Computed values

| Crystal | Space group | Functional | V/N [Å3/atom] |
|---|---|---|---|
| orthorhombic Sn$_4$Ag$_4$Sr$_3$ | Immm | r2SCAN | 27 |
| cubic ZnSc$_3$O | Pm$\bar{3}$m | r2SCAN | 16 |
| rhombohedral Eu₂AsBr | R3̄m | r2SCAN+rVV10 | 30 |
| tetragonal Rh$_2$SrB$_2$N | I4/mmm | r2SCAN | 13 |